Computed values

PET-OMAD-S+D3(BJ) (machine-learned potential) run on Zn4Te3Se in No. 215 finished: formation energy = -0.37 eV per atom